{"compound": "MgCdZnO₃", "space_group": "P3m1", "system": "copper atom occupying a magnesium lattice site (Cu_Mg), -1% biaxial strain in the (0001) plane, 1/4 doping", "method": "PBEsol", "total spin magnetic moment of the cell [μ_B]": 1.04, "largest local spin magnetic moment μ_spin [μ_B]": 0.571}
{"compound": "GeSi3C4", "space_group": "P3m1", "system": "In substituting for Si (site 2 of 3), 16.7% In", "method": "r²SCAN", "remark": "doubtful", "total spin magnetic moment of the cell [μ_B]": 0.237, "largest local spin magnetic moment μ_spin [μ_B]": 0.082}
{"compound": "AlB2-type yttrium diboride", "system": "(11-20) surface, 11.5 Å slab", "method": "PBEsol", "average nearest-neighbor distance [angstrom]": 2.059, "extent of the slab's atomic coordinates along the surface normal [angstrom]": 10.06, "min. internuclear distance [angstrom]": 1.634}
{"compound": "ZrSnS₄", "space_group": "P2/m", "method": "PBE+D3(BJ)", "heat of formation [eV/atom]": -1.04}